Calculated properties

Formula  Space group  Case  Method  Remark  Result
Nb3TeCl7  P-3m1  sheet, 1 layer  rVV10  -  hole effective mass mh* harmonically averaged over directions 4.924 m₀
α-PbO2-type GeO2  -  -  TASK  doubtful  hole effective mass mh* harmonically averaged over directions 1.159 m₀
ordered OsSi0.75Ge0.25  R3  -  HSE06 hybrid DFT  -  hole effective mass mh* harmonically averaged over directions 0.754 m₀; median optical transition energy 4.823 eV; formation energy referenced to the P213 phases of OsGe and OsSi 10.53 meV atom⁻¹
Rb2Se5 (rubidium selenide)  C2/m  -  MGGAC  doubtful  hole effective mass mh* harmonically averaged over directions 0.649 m₀
Mg2Ga2S2Se3  P-3m1  sheet, 1 layer  r2SCAN+rVV10  -  hole effective mass mh* harmonically averaged over directions 0.394 m₀
ordered Ba0.25Sr0.75O2  Pmm2  -  vdW-DF-cx  -  hole effective mass mh* harmonically averaged over directions 2.034 m₀
K2In2AsP  P-1  -  r2SCAN+D3(BJ)  -  hole effective mass mh* harmonically averaged over directions 0.867 m₀; formation energy referenced to the C2/m phases of KInP and KInAs 1.016 meV atom⁻¹
HfTiSnS6 (hafnium titanium tin sulfide)  Cm  2D sheet, 3 layers thick  DFT-LDA  -  hole effective mass mh* harmonically averaged over directions 0.372 m₀